Calculated properties

According to DFT-r2SCAN, Au1 Pd4 Sn1 in C2/m has a lattice constant a of 8.861 Å, a b-axis length of 3.941 Å, a c-axis length of 5.812 Å, a crystal density of 12.76 g cm⁻³, a mean nearest-neighbour (NN) spacing of 2.792 Å and a cell angle beta (conventional cell) of 108.0 °.

At the DFT-r2SCAN level, Ag1 Au1 In1 in I4mm shows a lattice constant a of 3.630 Å, a c-axis length of 8.743 Å, a crystal density of 12.10 g cm⁻³, a mean nearest-neighbour (NN) spacing of 2.894 Å and a shortest interatomic contact of 2.885 Å.